Simulation summary

r²SCAN+rVV10 gives HCl on H-covered Ru(0001) (θ_H = 1 ML, fcc hollows) (molecular adsorbate, areal density 0.99 nm⁻²) a deformation energy of the surface of 0.00 eV, a deformation energy of the adsorbate of 0.00 eV, an interaction energy of the deformed adsorbate and surface of -0.18 eV, a nonlocal dispersion term of the adsorption energy of -0.11 eV, a zero-point energy change on adsorption of 0.01 eV and a highest harmonic wavenumber of the adsorbate of 2844 cm-1.

r²SCAN+rVV10 gives SiH2(NEt2)2 adsorbed on chlorinated monoclinic HfO2(-111), with 2.3 terminal Cl and 6.9 bridging Cl per nm² (molecular adsorbate, areal density 0.57 nm⁻²) a deformation energy of the surface of 0.01 eV, a deformation energy of the adsorbate of 0.01 eV, an interaction energy of the deformed adsorbate and surface of -0.70 eV and a nonlocal dispersion term of the adsorption energy of -0.52 eV.

r²SCAN+rVV10 gives PH3 adsorbed on Si(111), with one CH3 on each top Si atom (coverage 0.87 per nm², intact) a deformation energy of the surface of 0.00 eV, a deformation energy of the adsorbate of 0.00 eV, an interaction energy of the deformed adsorbate and surface of -0.14 eV, a nonlocal dispersion term of the adsorption energy of -0.09 eV, a zero-point energy change on adsorption of 0.02 eV and a highest harmonic wavenumber of the adsorbate of 2402 cm-1.

r²SCAN+rVV10 gives NO on fluorinated rutile TiO2(110) (5.2 terminal F and 5.2 bridging F per nm²) (molecular adsorbate, areal density 0.87 nm⁻²) (remark: the gap nearly closes, so it's sensitive to the cell and method; the surface is metastable, as it has a lower form) a deformation energy of the surface of 0.09 eV, a deformation energy of the adsorbate of 0.06 eV, an interaction energy of the deformed adsorbate and surface of -0.61 eV, a nonlocal dispersion term of the adsorption energy of -0.10 eV, a zero-point energy change on adsorption of 0.03 eV and a highest harmonic wavenumber of the adsorbate of 1998 cm-1.

r²SCAN+rVV10 predicts that SiH2(NEt2)2 adsorbed on bare Si0.5Ge0.5(100), with buckled dimers (p(2×2)) (molecular adsorbate, areal density 0.41 nm⁻²) (remark: one random arrangement of the alloy) has a deformation energy of the surface of 0.47 eV, a deformation energy of the adsorbate of 0.67 eV, an interaction energy of the deformed adsorbate and surface of -2.96 eV and a nonlocal dispersion term of the adsorption energy of -0.70 eV.

r²SCAN+rVV10 gives CF3COOH on O-precovered Ir(111) (quarter monolayer, fcc hollows, 2×2 periodicity) (molecular adsorbate, areal density 0.98 nm⁻²) (remark: at best metastable, as a reacted form is lower in r2SCAN+rVV10; a bond of the surface opens) a deformation energy of the surface of 2.16 eV, a deformation energy of the adsorbate of 3.66 eV, an interaction energy of the deformed adsorbate and surface of -7.02 eV and a nonlocal dispersion term of the adsorption energy of -0.45 eV.

r²SCAN+rVV10 gives Fe(acac)3 adsorbed on bare Cu(111) (coverage 0.67 per nm², intact) (remark: partly dissociated, with a bond stretched by over 18%) a deformation energy of the surface of 0.23 eV, a deformation energy of the adsorbate of 1.92 eV, an interaction energy of the deformed adsorbate and surface of -4.14 eV and a nonlocal dispersion term of the adsorption energy of -1.51 eV.

r²SCAN+rVV10 gives HNEt2 adsorbed on bare CoSi2(111), ending in a Si-Co-Si trilayer (coverage 0.91 per nm², intact) a deformation energy of the surface of 0.07 eV, a deformation energy of the adsorbate of 0.24 eV, an interaction energy of the deformed adsorbate and surface of -1.87 eV and a nonlocal dispersion term of the adsorption energy of -0.43 eV.

r²SCAN+rVV10 predicts that HfCl4 on the unhydroxylated clean wz-ZnO(10-10) surface (molecular adsorbate, areal density 0.75 nm⁻²) has a deformation energy of the surface of 2.74 eV, a deformation energy of the adsorbate of 4.06 eV, an interaction energy of the deformed adsorbate and surface of -10.85 eV, a nonlocal dispersion term of the adsorption energy of -0.63 eV, a zero-point energy change on adsorption of 0.04 eV and a highest harmonic wavenumber of the adsorbate of 298 cm-1.

r²SCAN+rVV10 gives SiMe3Cl adsorbed on bare α-quartz SiO2(0001), closed by siloxane bridges (molecular adsorbate, areal density 0.70 nm⁻²) a deformation energy of the surface of 0.01 eV, a deformation energy of the adsorbate of 0.01 eV, an interaction energy of the deformed adsorbate and surface of -0.36 eV and a nonlocal dispersion term of the adsorption energy of -0.24 eV.

r²SCAN+rVV10 gives H2S adsorbed on β-Si3N4(0001) with 6.0 Si-H and 6.0 NH per nm² (coverage 0.67 per nm², intact) a deformation energy of the surface of 0.01 eV, a deformation energy of the adsorbate of 0.00 eV, an interaction energy of the deformed adsorbate and surface of -0.28 eV, a nonlocal dispersion term of the adsorption energy of -0.12 eV, a zero-point energy change on adsorption of 0.03 eV and a highest harmonic wavenumber of the adsorbate of 2706 cm-1.

r²SCAN+rVV10 gives NiCp2 adsorbed on bare α-Al2O3(0001) (molecular adsorbate, areal density 0.73 nm⁻²) (remark: partly dissociated, with a bond stretched by over 18%) a deformation energy of the surface of 1.98 eV, a deformation energy of the adsorbate of 4.29 eV, an interaction energy of the deformed adsorbate and surface of -8.43 eV and a nonlocal dispersion term of the adsorption energy of -0.71 eV.

r²SCAN+rVV10 gives trisilylamine adsorbed on bare InP(110) (molecular adsorbate, areal density 0.68 nm⁻²) a deformation energy of the surface of 0.03 eV, a deformation energy of the adsorbate of 0.08 eV, an interaction energy of the deformed adsorbate and surface of -0.91 eV and a nonlocal dispersion term of the adsorption energy of -0.35 eV.

r²SCAN+rVV10 predicts that HfCp(NMe2)3 adsorbed on bare amorphous InGaZnO4 (molecular adsorbate, areal density 0.86 nm⁻²) (remark: one small patch, and a learned potential made the glass) has a deformation energy of the surface of 1.53 eV, a deformation energy of the adsorbate of 2.10 eV, an interaction energy of the deformed adsorbate and surface of -7.21 eV and a nonlocal dispersion term of the adsorption energy of -1.01 eV.

r²SCAN+rVV10 predicts that Cr(CO)6 on the bare (001) surface of TiSi2 in the C54 structure (molecular adsorbate, areal density 0.64 nm⁻²) (remark: the thin slab distorts; the surface is metastable, as it has a lower form) has a deformation energy of the surface of 0.66 eV, a deformation energy of the adsorbate of 6.59 eV, an interaction energy of the deformed adsorbate and surface of -10.06 eV and a nonlocal dispersion term of the adsorption energy of -0.73 eV.

r²SCAN+rVV10 gives XeF2 on fluorinated m-ZrO2(-111), surface F density 18.0 × 10¹⁴ cm⁻² (molecular adsorbate, areal density 0.75 nm⁻²) (remark: the surface is metastable, as it has a lower form; a bond of the surface opens) a deformation energy of the surface of 0.46 eV, a deformation energy of the adsorbate of 0.14 eV, an interaction energy of the deformed adsorbate and surface of -1.54 eV, a nonlocal dispersion term of the adsorption energy of -0.26 eV, a zero-point energy change on adsorption of 0.03 eV and a highest harmonic wavenumber of the adsorbate of 581 cm-1.

r²SCAN+rVV10 predicts that Ti(NMe2)4 adsorbed on Ge(100)-(2×1), with one Cl on each dimer atom (coverage 0.78 per nm², intact) (remark: the gap nearly closes, so it's sensitive to the cell and method; at best metastable, as a reacted form is lower in r2SCAN+rVV10) has a deformation energy of the surface of 0.01 eV, a deformation energy of the adsorbate of 0.03 eV, an interaction energy of the deformed adsorbate and surface of -0.65 eV and a nonlocal dispersion term of the adsorption energy of -0.45 eV.

r²SCAN+rVV10 gives Si(OEt)4 adsorbed on bare MgO(100) (molecular adsorbate, areal density 0.71 nm⁻²) a deformation energy of the surface of 0.71 eV, a deformation energy of the adsorbate of 3.89 eV, an interaction energy of the deformed adsorbate and surface of -6.77 eV and a nonlocal dispersion term of the adsorption energy of -0.81 eV.

r²SCAN+rVV10 gives the SiH3(NiPr2) + clean bixbyite Y2O3(111) system (molecular adsorbate, areal density 0.52 nm⁻²) a deformation energy of the surface of 0.49 eV, a deformation energy of the adsorbate of 2.14 eV, an interaction energy of the deformed adsorbate and surface of -4.42 eV and a nonlocal dispersion term of the adsorption energy of -0.63 eV.

r²SCAN+rVV10 gives SiMe3Cl adsorbed on TiN(111), with a full layer of O in the places of the next N, and H on one O in three (coverage 1.08 per nm², intact) (remark: an idealized termination) a deformation energy of the surface of 0.01 eV, a deformation energy of the adsorbate of 0.02 eV, an interaction energy of the deformed adsorbate and surface of -0.63 eV and a nonlocal dispersion term of the adsorption energy of -0.34 eV.

r²SCAN+rVV10 gives atomic O adsorbed on bare InAs(110) (coverage 0.64 per nm²) (remark: a bond of the surface opens) a deformation energy of the surface of 0.90 eV, an interaction energy of the deformed adsorbate and surface of -4.99 eV, a nonlocal dispersion term of the adsorption energy of -0.06 eV, a zero-point energy change on adsorption of 0.07 eV and a highest harmonic wavenumber of the adsorbate of 694 cm-1.

r²SCAN+rVV10 predicts that imidazole adsorbed on W(110), with half a layer of O in threefold hollows (2×1) (molecular adsorbate, areal density 0.88 nm⁻²) (remark: at best metastable, as a reacted form is lower in r2SCAN+rVV10) has a deformation energy of the surface of 0.29 eV, a deformation energy of the adsorbate of 0.05 eV, an interaction energy of the deformed adsorbate and surface of -1.78 eV and a nonlocal dispersion term of the adsorption energy of -0.40 eV.

r²SCAN+rVV10 predicts that SiMe3(NMe2) adsorbed on bare NiSi(010), in the setting Pnma, whose b is the shortest axis (molecular adsorbate, areal density 0.89 nm⁻²) (remark: the thin slab distorts; the surface is metastable, as it has a lower form) has a deformation energy of the surface of 0.08 eV, a deformation energy of the adsorbate of 0.39 eV, an interaction energy of the deformed adsorbate and surface of -2.01 eV and a nonlocal dispersion term of the adsorption energy of -0.65 eV.

r²SCAN+rVV10 gives BuOH adsorbed on bare RuO2(110) (molecular adsorbate, areal density 0.85 nm⁻²) (remark: the slab's magnetism is unchecked; the slab's magnetism is probably much exaggerated) a deformation energy of the surface of 0.13 eV, a deformation energy of the adsorbate of 0.19 eV, an interaction energy of the deformed adsorbate and surface of -2.51 eV and a nonlocal dispersion term of the adsorption energy of -0.55 eV.

r²SCAN+rVV10 gives MeOH adsorbed on 4H-SiC(0001), with one H on each top Si atom (molecular adsorbate, areal density 1.02 nm⁻²) a deformation energy of the surface of 0.00 eV, a deformation energy of the adsorbate of 0.00 eV, an interaction energy of the deformed adsorbate and surface of -0.17 eV, a nonlocal dispersion term of the adsorption energy of -0.11 eV, a zero-point energy change on adsorption of 0.01 eV and a highest harmonic wavenumber of the adsorbate of 3797 cm-1.